First-principles data

compound	symmetry	theory	remark	heat of formation [eV atom⁻¹]	experiment
willemite-II N4Si3	-	r2SCAN+D4	-	-1.3	N4Si3 (phase not stated): formation enthalpy = -787.8 kJ/mol, or -1.166 eV/atom (298.15 K)
YScLa2O6	P21/c	GGA-PBE	doubtful: it includes the strain energy of another functional's geometry	-3.5	-
hexagonal ordered Ba0.5Sr0.5Mg2	P6_3mc	PET-OMat-S (machine-learned potential)	-	-0.1	-
orthorhombic Hf2KO6Sc	Amm2	PW91	doubtful: it includes the strain energy of another functional's geometry	-3.2	-
trigonal Al2LuO6Sc	P-3m1	GGA-PBE	-	-3.3	-
monoclinic GaO6Sc3	Cm	GGA-PBE	-	-3.0	-
triclinic KLi4O5V	P-1	PBE+U	-	-2.3	-
orthorhombic CNRuW	Pmn2_1	PET-MAD-S 1.6 (machine-learned potential)	-	0.1	-